DFT results

## low-density a-InGaZnO4 (ρ = 5.53 g/cm³), O atom (neighbours In at 2.13 Å (which has 4 O), In at 2.21 Å (4 O), In at 2.28 Å (5 O), In at 2.29 Å (6 O); 3.08 Å from the defect) at an O vacancy (charge +1; the missing O was bonded to 4 In; nearest metals In at 2.2 Å, In at 2.3 Å, In at 2.5 Å, In at 2.5 Å and Ga at 3.5 Å)
DFT (r2SCAN) results
remark: a learned potential made the glass; this form is never the stable one in HSE06
atomic s spin population ρs in the PAW sphere: 0.011 electrons
l = 1 projected spin population in the atom's PAW augmentation sphere: 0.088 electrons